Relaxed structures from a DFT study of Hf on Si's site near the interface of Hf0.5Zr0.5O2/SiO2 on Si(001)

They can include metastable forms and reference structures, such as a clean host or a free molecule. Learned potentials proposed many of the starting structures, and made any amorphous part.

A periodic cell (H4Hf18O130Si121Zr16, charge -1, net moment 1 μB), relaxed in r2SCAN:
289
Lattice="10.8885 0 0 0 10.8885 0 1.0861 -0.355 38.0228" pbc="T T T"
O 2.88 2.754 0.136
O 8.344 8.13 0.181
Si 4.06 3.879 0.293
Si 9.49 9.284 0.263
Si 1.626 1.754 0.447
Si 2.035 7.068 0.388
Si 4.131 9.405 0.423
Si 7.232 6.989 0.514
Si 7.541 1.825 0.593
Si 9.216 3.605 0.62
Si 0.278 8.18 1.548
Si 2.869 0.078 1.627
Si 8.529 0.048 1.721
Si 5.709 2.821 1.666
Si 3.07 5.494 1.732
Si 8.35 5.416 1.813
Si 5.67 8.227 1.751
Si 0.14 2.801 1.872
Si 4.31 1.417 2.99
Si 9.824 6.833 3.012
Si 1.566 9.567 3.011
Si 1.601 4.198 3.088
Si 4.382 6.842 3.142
Si 7.075 9.609 3.056
Si 9.823 1.329 3.209
Si 6.962 4.144 3.176
Si 5.678 0.074 4.391
Si 8.39 2.749 4.445
Si 2.973 2.785 4.388
Si 2.955 8.235 4.391
Si 8.449 8.211 4.378
Si 0.305 -0.008 4.505
Si 0.261 5.539 4.452
Si 5.689 5.517 4.548
Si 1.653 1.422 5.802
Si 7.026 1.413 5.794
Si 4.296 4.132 5.816
Si 9.777 4.139 5.781
Si 1.617 6.898 5.793
Si 7.105 6.889 5.817
Si 9.782 9.545 5.807
Si 4.33 9.593 5.769
Si 8.415 0.054 7.115
Si 0.263 2.787 7.135
Si 5.686 2.784 7.143
Si 2.962 5.534 7.141
Si 5.712 8.252 7.14
Si 3.006 0.075 7.163
Si 8.446 5.506 7.164
Si 0.26 8.216 7.168
Si 4.361 1.442 8.534
Si 9.766 1.424 8.482
Si 7.052 4.141 8.498
Si 1.613 4.179 8.495
Si 4.345 6.88 8.5
Si 9.799 6.866 8.54
Si 1.625 9.592 8.504
Si 7.08 9.61 8.507
Si 11.119 0.054 9.823
Si 8.401 2.775 9.85
Si 3.006 2.856 9.836
Si 5.707 5.513 9.849
Si 5.753 0.096 9.866
Si 11.153 5.505 9.883
Si 8.431 8.248 9.865
Si 3.01 8.259 9.859
Si 1.609 1.463 11.083
Si 9.74 4.146 11.198
Si 1.645 6.89 11.21
Si 7.059 6.88 11.202
Si 4.413 9.624 11.205
Si 7.078 1.438 11.293
Si 4.382 4.175 11.267
Si 9.768 9.616 11.255
Si 3.044 0.206 12.401
Si 11.103 2.726 12.45
Si 8.403 5.53 12.557
Si 3.031 5.586 12.585
Si 5.754 8.25 12.588
Si 11.173 8.253 12.556
Si 8.403 0.048 12.679
Si 5.738 2.82 12.669
Si 1.587 4.127 13.701
Si 1.742 9.697 13.702
Si 9.793 6.889 13.906
Si 4.324 1.45 13.976
Si 9.817 1.41 13.971
Si 7.087 4.212 14.043
Si 4.341 6.989 14.007
Si 7.069 9.559 14.099
Si 0.63 0.258 15.125
Si 2.637 2.645 15.13
Si 11.012 5.279 15.063
Si 3.405 8.87 15.115
Si 8.792 3.087 15.248
Si 5.185 10.497 15.185
Si 5.913 5.855 15.316
Si 8.287 7.929 15.393
O 1.617 1.465 15.627
O 9.948 4.172 15.708
O 7.112 6.864 15.804
H 0.932 5.896 16.142
O 2.896 3.498 16.508
O 11.3 10.283 16.516
H 5.457 -0.032 16.609
O 2.684 8.752 16.616
O 8.238 2.446 16.653
O 5.142 5.469 16.716
O 9.025 8.235 16.852
Si 1.444 9.411 17.422
O 10.05 5.991 17.901
Si 9.935 7.615 18.033
O 0.562 8.2 18.037
Si 2.576 3.531 18.087
O 6.606 3.865 18.123
Si 7.923 2.934 18.156
Si 5.338 4.865 18.19
O 1.118 4.219 18.447
O 2.062 10.308 18.623
O 2.549 2.027 18.65
O 3.893 4.287 18.705
O 9.315 3.602 18.758
Si 10.499 4.731 18.811
O 7.46 1.683 19.038
O 5.813 5.953 19.311
Si 1.998 0.78 19.497
O 9.41 7.893 19.549
O 11.32 1.068 19.852
O 6.413 10.249 19.872
Si 7.371 0.634 20.25
O 8.926 0.159 20.439
O 10.509 5.286 20.388
O 2.854 0.622 20.843
Si 6.38 5.647 20.803
O 7.721 4.767 20.936
Si 10.227 0.894 21.006
Hf 10.288 7.287 21.182
Hf 5.689 9.107 21.275
O 6.633 7.169 21.41
O 3.908 8.207 21.53
O 6.845 1.271 21.629
O 5.248 4.786 21.582
O 2.836 5.807 21.664
O 9.93 2.333 21.765
O 1.228 7.869 21.812
Zr 9.387 4.289 21.963
O 3.021 3.202 22.169
Si 3.797 4.604 22.214
Si 2.739 7.328 22.203
O 10.774 0.138 22.321
O 9.624 8.631 22.473
O 9.198 6.269 22.617
O 7.127 9.503 22.623
O 4.817 10.464 22.594
Hf 3.162 1.042 22.732
O 11.266 4.736 23.076
Zr 7.665 7.647 23.272
O 2.331 9.994 23.299
Hf 6.529 0.597 23.515
O 1.489 1.852 23.517
Zr 11.306 9.351 23.456
O 4.888 1.905 23.709
O 2.937 7.442 23.842
Hf 10.336 1.645 23.908
O 3.786 4.817 23.856
O 8.316 1.544 23.972
O 9.111 3.977 23.983
O 6.804 5.08 24.03
O 5.644 7.603 24.017
Hf 1.836 3.814 24.14
Zr 4.16 9.213 24.213
Zr 10.226 5.841 24.73
O 11.273 7.707 24.7
O 10.63 -0.157 24.852
Zr 7.449 3.393 25.046
Hf 5.237 5.843 25.024
O 8.584 7.431 24.984
O 6.004 10.031 24.993
O 3.537 0.252 25.15
O 11.056 2.958 25.309
O 1.239 5.398 25.435
O 6.553 1.517 25.599
Zr 4.498 2.1 25.77
O 2.689 2.966 25.863
O 5.543 3.926 25.971
Hf 2.026 7.204 26.002
O 3.562 8.667 26.091
O 3.69 5.999 26.438
O 6.607 6.274 26.534
O 8.576 9.698 26.6
O 9.68 5.889 26.652
Zr 6.744 10.589 26.812
O 1.158 9.057 26.911
Hf 10.453 10.416 26.912
O 1.426 0.728 27.032
O 7.939 3.643 26.965
Hf 8.226 7.523 26.977
Zr 2.961 10.387 27.012
O 9.899 1.44 27.136
Hf 0.908 2.665 27.184
O 4.692 0.751 27.417
O 6.479 8.747 27.693
Zr 6.477 4.819 27.988
O 1.785 6.764 28.042
O 9.911 7.827 28.148
O 7.254 1.055 28.278
O 2.249 3.669 28.345
O 10.377 3.852 28.272
Hf 8.844 2.451 28.485
O 4.881 3.561 28.524
Zr 3.316 5.418 28.471
O 8.009 6.063 28.689
Hf 9.95 5.776 28.847
O 5.137 6.334 28.929
O 2.744 9.564 28.965
O 10.557 10.265 28.972
Zr 11.681 8.437 29.058
Zr 5.575 1.774 29.306
O 0.872 1.825 29.495
O 7.275 3.403 29.508
Hf 5.704 8.26 29.5
O 5.345 10.402 29.779
O 3.673 1.415 29.967
O 11.07 6.867 30.217
Hf 2.34 2.926 30.267
O 9.22 1.811 30.38
O 2.831 5.062 30.39
O 7.327 8.147 30.476
Hf 3.524 10.282 30.627
Zr 10.863 0.443 30.708
O 9.551 4.608 30.818
O 4.362 8.409 31.014
O 0.923 9.309 30.982
O 5.831 2.429 31.348
Zr 7.906 3.196 31.517
O 1.948 0.797 31.73
O 1.052 3.631 31.751
Si 10.577 4.452 32.049
Si 7.697 8.372 32.032
O 3.515 3.349 32.112
O 7.068 4.916 32.172
Hf 11.161 7.815 32.24
O 9.167 7.822 32.27
O 9.875 0.078 32.436
O 2.387 7.178 32.368
O 7.464 9.923 32.406
Zr 2.515 5.145 32.547
Si 4.819 2.562 32.62
O 11.214 5.771 32.716
O 7.785 1.67 32.765
O 3.217 9.803 32.822
O 6.502 7.571 32.882
O 4.244 1.099 33.036
Si 8.39 0.209 33.06
Si 2.744 0.438 33.122
O 4.731 5.919 33.058
Hf 4.056 7.919 33.075
O 9.757 3.556 33.163
Si 6.379 5.915 33.208
O 5.427 3.305 33.939
O 11.194 8.687 34.015
O 1.923 0.746 34.444
O 2.429 5.192 34.513
O 7.189 5.805 34.617
O 8.219 0.03 34.679
Si 9.981 3.415 34.828
O 3.4 7.604 34.922
O 11.507 2.863 35.164
O 8.786 2.483 35.345
O 9.255 7.451 35.324
O 3.478 2.545 35.421
O 9.635 4.892 35.373
Si 5.106 2.802 35.479
Si 10.751 8.125 35.457
O 6.187 1.573 35.631
Si 1.956 1.941 35.556
Si 8.49 6.044 35.581
Si 2.431 6.441 35.55
Si 7.797 1.231 35.681
O 11.807 6.956 35.825
O 5.447 3.831 36.696
O 10.825 9.229 36.674
O 1.88 1.273 37.026
O 2.877 5.899 37.012
O 7.885 5.999 37.083
O 8.156 0.799 37.181
H 5.86 9.621 37.23
H 10.782 3.673 37.309
O 4.14 7.911 37.953

A periodic cell (H4Hf18O130Si121Zr16), relaxed in r2SCAN:
289
Lattice="10.8885 0 0 0 10.8885 0 1.0861 -0.355 38.0228" pbc="T T T"
O 2.892 2.762 0.145
O 8.353 8.142 0.188
Si 9.501 9.294 0.239
Si 4.072 3.888 0.27
Si 1.633 1.762 0.426
Si 2.045 7.073 0.361
Si 4.142 9.415 0.393
Si 7.241 6.996 0.491
Si 7.553 1.833 0.562
Si 9.231 3.617 0.59
Si 0.29 8.188 1.525
Si 2.88 0.086 1.604
Si 5.723 2.829 1.643
Si 8.541 0.059 1.698
Si 3.082 5.504 1.71
Si 5.679 8.238 1.727
Si 8.363 5.423 1.791
Si 0.149 2.812 1.852
Si 4.323 1.423 2.964
Si 9.837 6.841 2.986
Si 1.579 9.573 2.986
Si 7.085 9.62 3.028
Si 1.613 4.207 3.063
Si 4.393 6.851 3.117
Si 9.833 1.339 3.186
Si 6.977 4.15 3.152
Si 5.689 0.081 4.37
Si 2.985 2.792 4.366
Si 8.403 2.757 4.433
Si 0.274 5.547 4.432
Si 2.968 8.242 4.375
Si 8.459 8.221 4.355
Si 0.316 0.001 4.482
Si 5.703 5.524 4.525
Si 1.664 1.43 5.779
Si 7.036 1.419 5.776
Si 4.308 4.141 5.793
Si 9.792 4.149 5.764
Si 1.627 6.905 5.775
Si 7.116 6.896 5.795
Si 4.344 9.601 5.75
Si 9.792 9.555 5.784
Si 3.017 0.083 7.149
Si 8.427 0.061 7.106
Si 0.277 2.793 7.124
Si 5.696 2.794 7.131
Si 2.974 5.541 7.13
Si 5.726 8.259 7.128
Si 8.457 5.515 7.153
Si 0.27 8.226 7.154
Si 4.373 1.449 8.521
Si 9.779 1.43 8.471
Si 7.064 4.15 8.487
Si 1.627 4.185 8.485
Si 4.359 6.885 8.489
Si 9.812 6.875 8.528
Si 1.635 9.601 8.49
Si 7.092 9.617 8.497
Si 11.133 0.06 9.824
Si 8.412 2.781 9.848
Si 3.02 2.862 9.837
Si 5.72 5.52 9.85
Si 5.766 0.106 9.863
Si 11.166 5.513 9.881
Si 3.02 8.266 9.856
Si 8.444 8.254 9.867
Si 1.622 1.469 11.084
Si 9.752 4.154 11.196
Si 1.656 6.897 11.208
Si 7.07 6.888 11.205
Si 4.423 9.635 11.199
Si 7.09 1.445 11.293
Si 4.394 4.183 11.268
Si 9.782 9.62 11.256
Si 3.056 0.212 12.414
Si 11.117 2.735 12.46
Si 8.414 5.536 12.572
Si 3.042 5.593 12.592
Si 5.765 8.261 12.597
Si 11.186 8.257 12.565
Si 8.414 0.055 12.686
Si 5.752 2.826 12.679
Si 1.601 4.136 13.711
Si 1.755 9.7 13.71
Si 9.808 6.894 13.918
Si 9.83 1.414 13.976
Si 4.341 1.454 13.988
Si 4.354 6.994 14.013
Si 7.097 4.215 14.057
Si 7.082 9.569 14.11
Si 0.641 0.26 15.139
Si 2.652 2.654 15.146
Si 11.028 5.285 15.081
Si 3.418 8.874 15.131
Si 5.201 10.504 15.206
Si 8.803 3.084 15.264
Si 5.919 5.86 15.333
Si 8.301 7.936 15.409
O 1.631 1.469 15.621
O 9.962 4.171 15.702
O 7.121 6.872 15.8
H 0.952 5.9 16.156
O 2.901 3.512 16.512
O 11.313 10.282 16.518
H 5.47 -0.026 16.628
O 2.697 8.76 16.621
O 8.253 2.432 16.657
O 5.135 5.49 16.721
O 9.041 8.239 16.856
Si 1.454 9.413 17.437
O 10.058 5.989 17.893
Si 9.947 7.611 18.043
O 0.576 8.191 18.026
Si 2.584 3.534 18.098
O 6.621 3.883 18.077
Si 7.928 2.939 18.16
Si 5.349 4.872 18.195
O 1.126 4.223 18.444
O 2.558 2.024 18.636
O 2.071 10.312 18.627
O 9.324 3.603 18.745
O 3.907 4.286 18.705
Si 10.506 4.733 18.818
O 7.438 1.702 19.039
O 5.829 5.956 19.308
Si 2.01 0.786 19.505
O 9.425 7.897 19.55
O 11.332 1.077 19.849
O 6.421 10.255 19.865
Si 7.374 0.641 20.249
O 8.935 0.179 20.414
O 10.514 5.287 20.385
O 2.873 0.63 20.841
Si 6.393 5.652 20.807
O 7.733 4.77 20.925
Si 10.234 0.904 21.001
Hf 10.298 7.289 21.192
Hf 5.698 9.116 21.274
O 6.643 7.176 21.407
O 3.917 8.212 21.519
O 6.854 1.276 21.628
O 5.257 4.788 21.574
O 2.847 5.812 21.656
O 9.938 2.341 21.758
O 1.238 7.872 21.806
Zr 9.392 4.293 21.973
O 3.029 3.207 22.162
Si 3.807 4.608 22.21
Si 2.752 7.333 22.196
O 10.776 0.142 22.313
O 9.633 8.638 22.468
O 9.201 6.276 22.615
O 7.139 9.513 22.618
O 4.826 10.47 22.591
Hf 3.173 1.05 22.736
O 11.271 4.745 23.067
Zr 7.673 7.657 23.272
O 2.34 10 23.292
Hf 6.537 0.604 23.516
O 1.494 1.858 23.508
Zr 11.318 9.357 23.452
O 4.896 1.913 23.706
O 2.949 7.447 23.835
Hf 10.344 1.646 23.907
O 3.793 4.822 23.851
O 8.323 1.558 23.965
O 9.118 3.992 23.988
O 6.807 5.082 24.02
O 5.654 7.611 24.01
Hf 1.841 3.821 24.133
Zr 4.17 9.218 24.209
Zr 10.232 5.848 24.73
O 11.283 7.713 24.691
O 10.638 -0.153 24.846
Zr 7.455 3.4 25.042
Hf 5.245 5.849 25.017
O 8.594 7.437 24.98
O 6.012 10.036 24.988
O 3.544 0.26 25.141
O 11.064 2.964 25.301
O 1.246 5.404 25.428
O 6.561 1.521 25.594
Zr 4.506 2.111 25.768
O 2.695 2.972 25.854
O 5.551 3.933 25.966
Hf 2.034 7.209 25.994
O 3.569 8.674 26.084
O 3.698 6.005 26.43
O 6.617 6.277 26.526
O 9.689 5.894 26.65
O 8.583 9.704 26.593
Zr 6.752 10.593 26.807
O 1.164 9.063 26.902
Hf 10.458 10.421 26.907
O 1.432 0.734 27.024
O 7.946 3.648 26.961
Hf 8.232 7.529 26.974
Zr 2.967 10.394 27.003
O 9.905 1.445 27.127
Hf 0.914 2.671 27.176
O 4.696 0.758 27.41
O 6.486 8.75 27.684
Zr 6.484 4.824 27.983
O 1.791 6.768 28.033
O 9.918 7.833 28.143
O 7.261 1.058 28.273
O 2.257 3.673 28.336
O 10.384 3.856 28.266
Hf 8.851 2.456 28.477
O 4.888 3.56 28.512
Zr 3.322 5.423 28.46
O 8.015 6.068 28.684
Hf 9.956 5.78 28.84
O 5.143 6.336 28.921
Zr 11.69 8.441 29.047
O 2.752 9.566 28.953
O 10.565 10.27 28.966
Zr 5.582 1.777 29.297
O 0.88 1.829 29.487
O 7.281 3.406 29.502
Hf 5.711 8.263 29.49
O 5.349 10.402 29.767
O 3.68 1.417 29.963
O 11.078 6.873 30.211
Hf 2.348 2.929 30.256
O 9.227 1.816 30.375
O 2.837 5.068 30.381
O 7.335 8.15 30.466
Hf 3.528 10.283 30.616
Zr 10.87 0.448 30.699
O 9.557 4.613 30.81
O 4.369 8.411 31.006
O 0.938 9.314 30.971
O 5.841 2.427 31.341
Zr 7.914 3.198 31.505
O 1.956 0.802 31.724
O 1.061 3.636 31.742
Si 10.586 4.458 32.037
Si 7.704 8.379 32.021
O 3.525 3.355 32.102
O 7.077 4.92 32.163
Hf 11.168 7.819 32.221
O 9.174 7.832 32.266
O 9.883 0.08 32.428
O 2.395 7.184 32.359
O 7.468 9.93 32.394
Zr 2.524 5.152 32.528
Si 4.827 2.566 32.607
O 11.222 5.776 32.707
O 7.796 1.678 32.767
O 3.23 9.809 32.816
O 6.51 7.576 32.873
Si 8.397 0.213 33.046
O 4.251 1.109 33.041
O 4.738 5.923 33.049
Si 2.753 0.442 33.113
Hf 4.066 7.924 33.06
O 9.767 3.56 33.154
Si 6.385 5.921 33.193
O 5.436 3.312 33.927
O 11.211 8.688 34.004
O 1.932 0.75 34.437
O 2.432 5.192 34.502
O 7.198 5.81 34.606
O 8.228 0.03 34.668
Si 9.99 3.42 34.812
O 3.41 7.608 34.916
O 11.515 2.869 35.161
O 8.8 2.487 35.344
O 9.268 7.456 35.322
O 3.487 2.551 35.425
O 9.645 4.894 35.368
Si 10.766 8.127 35.439
Si 1.964 1.949 35.539
Si 5.115 2.808 35.459
Si 2.44 6.444 35.53
O 6.197 1.58 35.626
Si 8.5 6.048 35.56
Si 7.806 1.236 35.659
O 11.82 6.964 35.831
O 5.456 3.836 36.683
O 10.831 9.236 36.659
O 1.886 1.283 37.016
O 2.89 5.897 36.997
O 7.895 6.005 37.069
O 8.162 0.799 37.166
H 5.872 9.631 37.203
H 10.811 3.694 37.291
O 4.149 7.919 37.94

A periodic cell (H4Hf18O130Si121Zr16), relaxed in r2SCAN:
289
Lattice="10.8885 0 0 0 10.8885 0 1.0861 -0.355 38.0228" pbc="T T T"
O 2.874 2.722 0.134
O 8.34 8.1 0.201
Si 4.044 3.857 0.287
Si 9.473 9.267 0.272
Si 1.608 1.728 0.409
Si 2.021 7.043 0.381
Si 4.127 9.374 0.401
Si 7.219 6.962 0.501
Si 7.526 1.793 0.564
Si 9.202 3.566 0.592
Si 0.262 8.143 1.535
Si 2.848 0.04 1.591
Si 5.692 2.777 1.642
Si 8.498 0.015 1.712
Si 3.044 5.456 1.722
Si 5.651 8.187 1.736
Si 0.119 2.754 1.846
Si 8.332 5.37 1.785
Si 4.294 1.363 2.954
Si 9.81 6.777 2.979
Si 1.557 9.52 2.983
Si 7.054 9.559 3.035
Si 1.581 4.142 3.061
Si 6.952 4.089 3.147
Si 4.367 6.791 3.12
Si 9.807 1.281 3.184
Si 8.428 8.146 4.345
Si 5.649 0.012 4.364
Si 2.952 2.718 4.354
Si 8.371 2.689 4.427
Si 0.235 5.473 4.424
Si 2.935 8.174 4.371
Si 5.671 5.45 4.519
Si 0.282 10.819 4.476
Si 4.312 9.524 5.743
Si 7.003 1.339 5.761
Si 1.635 1.351 5.767
Si 4.277 4.057 5.778
Si 9.759 4.071 5.755
Si 1.592 6.824 5.761
Si 7.088 6.817 5.782
Si 9.761 9.47 5.768
Si 2.979 -0.004 7.137
Si 8.386 -0.035 7.081
Si 0.242 2.704 7.105
Si 5.659 2.702 7.116
Si 2.933 5.444 7.105
Si 8.42 5.427 7.139
Si 0.229 8.133 7.139
Si 5.691 8.169 7.109
Si 9.748 1.322 8.433
Si 4.339 1.353 8.507
Si 1.593 4.084 8.466
Si 7.029 4.053 8.464
Si 4.323 6.781 8.452
Si 9.775 6.777 8.515
Si 1.599 9.501 8.466
Si 7.055 9.519 8.479
Si 5.72 -0.007 9.845
Si 11.091 -0.048 9.794
Si 8.378 2.662 9.8
Si 2.978 2.754 9.822
Si 5.668 5.411 9.817
Si 2.981 8.149 9.813
Si 8.397 8.147 9.848
Si 11.131 5.406 9.859
Si 1.586 1.343 11.06
Si 9.724 4.013 11.144
Si 7.061 1.333 11.249
Si 4.349 4.078 11.247
Si 1.633 6.785 11.178
Si 7.01 6.773 11.169
Si 4.371 9.5 11.165
Si 9.748 9.508 11.225
Si 2.993 0.048 12.387
Si 11.089 2.61 12.433
Si 8.356 5.378 12.479
Si 11.157 8.138 12.523
Si 8.374 -0.06 12.644
Si 5.711 2.698 12.626
Si 3.003 5.486 12.586
Si 5.696 8.131 12.577
Si 1.575 4.004 13.693
Si 1.699 9.56 13.734
Si 9.761 6.721 13.779
Si 4.317 1.288 13.905
Si 9.802 1.281 13.938
Si 7.054 4.085 13.994
Si 4.299 6.878 14.04
Si 7.034 9.447 14.047
Si 10.96 5.15 15.017
Si 2.669 2.491 15.065
Si 0.596 0.145 15.153
Si 8.747 2.94 15.194
Si 8.285 7.788 15.241
Si 3.356 8.765 15.187
Si 5.168 10.375 15.182
Si 5.91 5.726 15.299
O 1.602 1.362 15.567
O 9.887 4.044 15.648
O 7.114 6.75 15.726
H 0.868 5.828 16.064
O 3.081 3.258 16.439
H 5.462 -0.101 16.585
O 8.16 2.233 16.55
O 9.164 8.104 16.579
O 11.282 10.251 16.58
O 5.206 5.315 16.712
O 2.635 8.715 16.686
Si 1.38 9.347 17.52
O 10.057 5.871 17.807
Si 9.879 7.483 17.9
Si 2.599 3.352 17.983
Si 7.905 2.72 18.072
O 6.505 3.528 18.085
O 1.094 3.99 18.086
O 11.354 8.14 18.077
Si 5.336 4.644 18.169
O 9.273 3.474 18.538
O 2.597 1.887 18.647
O 3.847 4.177 18.648
Si 10.525 4.537 18.61
O 1.977 10.226 18.744
O 7.589 1.452 19.017
O 8.958 7.841 19.168
O 5.893 5.667 19.296
Si 1.991 0.727 19.584
O 11.338 1.157 19.924
O 6.673 10.034 20.079
O 10.72 4.913 20.167
Si 7.473 0.557 20.338
O 9.039 0.096 20.645
Si 6.388 5.376 20.812
O 2.83 0.605 20.957
Hf 9.073 8.507 20.987
Si 10.303 1.058 21.137
O 7.838 4.729 21.059
O 10.767 9.111 21.383
O 5.326 4.342 21.509
O 6.423 6.894 21.457
Hf 5.861 8.936 21.521
O 6.976 1.262 21.68
O 9.952 2.512 21.822
Zr 9.733 4.65 21.809
O 3.238 5.828 21.763
O 4.019 8.315 22.025
O 9.278 6.815 22.123
O 2.939 3.185 22.212
Si 3.924 4.45 22.27
O 1.444 7.612 22.423
O 7.633 8.94 22.434
O 10.87 0.356 22.478
Si 2.948 7.213 22.533
O 5.122 10.508 22.682
Hf 3.194 1.097 22.838
O 11.303 4.839 23.183
Zr 11.551 9.304 23.233
Zr 7.612 6.839 23.405
O 2.491 10.042 23.412
Hf 6.546 0.919 23.628
O 1.575 1.881 23.744
O 4.912 2.072 23.709
O 3.843 4.676 23.926
O 6.477 5.18 23.857
Hf 10.404 1.639 24.041
O 8.38 2.061 24.018
O 8.869 4.968 23.98
O 5.805 7.733 24.098
Hf 1.857 3.877 24.225
O 3.316 7.259 24.197
Zr 4.359 9.298 24.279
Zr 10.438 6.086 24.823
O 11.436 7.92 24.847
O 10.609 -0.159 24.862
O 8.732 7.553 24.909
O 6.223 10.213 24.942
Zr 7.511 3.724 25.04
Hf 5.032 6.025 25.048
O 3.7 0.397 25.178
O 10.998 3.159 25.333
O 1.401 5.531 25.527
O 6.595 1.727 25.63
Zr 4.554 2.295 25.867
O 2.697 3.07 25.971
O 5.603 4.112 25.952
Hf 2.131 7.369 26.13
O 3.69 8.827 26.184
O 6.697 6.356 26.39
O 3.771 6.091 26.61
O 8.615 9.807 26.636
O 9.791 6.048 26.702
Zr 6.808 -0.193 26.841
Hf 8.297 7.647 26.899
Hf 10.517 10.496 26.894
O 1.45 0.849 26.971
O 7.996 3.803 26.961
O 1.26 9.186 27.01
O 9.929 1.533 27.134
Zr 3.009 10.541 27.053
Hf 0.916 2.785 27.232
O 4.737 0.902 27.453
O 6.507 8.839 27.657
Zr 6.491 4.968 27.936
O 1.877 6.907 28.162
O 9.944 7.97 28.167
O 7.299 1.171 28.278
O 10.388 3.976 28.295
O 4.906 3.639 28.416
O 2.243 3.793 28.421
Hf 8.868 2.567 28.475
Zr 3.345 5.507 28.583
O 8.011 6.213 28.632
Hf 9.944 5.906 28.865
O 5.207 6.416 28.956
O 2.755 9.755 29.027
O 10.582 10.387 28.981
Zr 11.693 8.562 29.113
Zr 5.615 1.914 29.288
O 0.888 1.912 29.461
O 7.273 3.515 29.485
Hf 5.771 8.346 29.489
O 5.428 10.495 29.758
O 3.727 1.531 29.975
O 11.064 6.958 30.246
Hf 2.341 2.975 30.31
O 9.232 1.933 30.373
O 2.933 5.095 30.485
O 7.375 8.2 30.485
Hf 3.64 10.399 30.642
Zr 10.866 0.536 30.706
O 9.522 4.722 30.83
O 4.416 8.492 31.001
O 11.74 9.399 31.029
O 5.81 2.574 31.337
Zr 7.895 3.289 31.506
O 1.967 0.892 31.703
O 1.021 3.72 31.734
Si 7.691 8.439 32.05
Si 10.55 4.539 32.052
O 3.453 3.366 32.208
O 7.065 5.004 32.169
O 9.151 7.888 32.336
Hf 11.14 7.887 32.263
O 9.854 0.173 32.42
O 2.378 7.238 32.357
O 7.443 9.997 32.378
Si 4.812 2.624 32.625
Zr 2.488 5.199 32.575
O 7.746 1.744 32.739
O 11.197 5.837 32.749
O 3.205 9.86 32.8
O 6.484 7.645 32.89
Si 8.364 0.287 33.027
O 4.278 1.122 32.987
Si 2.752 0.5 33.093
O 4.721 5.978 33.068
Hf 4.043 7.975 33.06
O 9.737 3.613 33.153
Si 6.366 5.988 33.207
O 5.432 3.346 33.949
O 11.197 8.747 34.047
O 1.926 0.799 34.411
O 2.419 5.228 34.535
O 8.202 0.08 34.642
O 7.182 5.863 34.613
Si 9.968 3.453 34.812
O 3.397 7.648 34.922
O 11.496 2.899 35.148
O 8.777 2.52 35.344
O 9.256 7.485 35.346
O 3.473 2.576 35.42
O 9.632 4.926 35.372
Si 1.947 1.981 35.531
Si 5.099 2.833 35.475
Si 10.749 8.162 35.471
O 6.178 1.603 35.637
Si 8.485 6.077 35.57
Si 2.432 6.485 35.553
Si 7.787 1.263 35.659
O 11.814 7.005 35.853
O 5.433 3.847 36.709
O 10.803 9.254 36.702
O 1.863 1.287 36.993
O 2.871 5.894 37.003
O 8.155 0.788 37.148
O 7.869 5.999 37.07
H 5.865 9.581 37.21
H 10.776 3.634 37.287
O 4.132 7.88 37.956
